Simulation summary

* free-standing (001) slab of polar orthorhombic (Pca21) Hf₀.₅Zr₀.₅O₂ with 6 cation layers, polar axis [001], Hf planes alternating with Zr planes, 1×2 cell, 1 × (O²⁻ adsorbed on the + face, O²⁻ removed from the − face) per 53 Å² cell: LDA on r²SCAN+rVV10 geometries (remark: not checked against measurements; it may have no barrier to the lower form; rough, as the bare film leaves this phase; only metastable) per-pair energy of adding charges to the surfaces of the bare film (negative means energetically favourable) 2.565 eV